Simulation summary

bilayer of MoSSe (S-Mo-Se from the bottom) on MoSSe (Se-Mo-S from the bottom) midway between AbA BcB and AbA CaC stacking, site order bottom to top, uppercase = anion, E_ext = D/ε0 along +z (up), fixed ions / r²SCAN+rVV10 (remark: not checked against measurements) / E − E(AbA BcB) at 2 V/nm 15.16 meV per unit cell